Calculated properties

* Ta2O5 (space group Cmmm): r2SCAN energy relative to the Pmm2 structure -27.97 meV/atom
* tetragonal Pb<sub>2</sub>ZrTiO<sub>6</sub> (PZT 50/50) (space group No. 99): rSCAN (remark: doubtful: it includes the strain energy of another functional's geometry) energy relative to the Pmm2 structure -8.98 meV/atom